First-principles data

## PdAl2 (Fm-3m, no. 225), calcium dopant on a palladium site, Ca doping level: 7.69%
DFT-r2SCAN results
density of states within about 0.4 eV of the Fermi level: 0.329 states/eV per atom

## GaAl4AsSb4 (R3m, no. 160), (11-20) surface, 4.3 Å thick
DFT-r2SCAN results
mean distance to the nearest neighbour: 2.549 Å
distance between the film's outermost nuclei: 2.806 Å
shortest distance between two atoms: 2.393 Å

## CoPt3Cu2 (Pmm2, no. 25)
DFT-HSE06 results
density of states within about 0.2 eV of the Fermi level: 0.369 states/eV per atom
spin polarisation near the Fermi level: -13.59 %
largest spin moment on one atom: 2.427 μB

## TiV5W2 (I4/mmm, no. 139), zirconium dopant on a titanium site, 1 in every 4 substituted
DFT-HSE06 results
density of states within about 0.4 eV of the Fermi level: 1.075 states/eV per atom

## Ag6Cu (R-3m, no. 166), (11-20) surface, 5.7 Å thick
EAM (force field) results
surface energy: 1.0 J/m²

## AlZrTaO6 (P42nm, no. 102)
DFT-r2SCAN results
mean electron mass: 1.22 electron masses

## Co3PdNi2 (P4/mmm)
PET-OMat-S (machine-learned potential) results
lowest optical phonon at the zone centre (negative if imaginary): 95.85 cm⁻¹

## Cd4S3Te (R3m, no. 160), (11-20) surface, 10.6 Å thick
SG4 results
electron affinity: 4.1 eV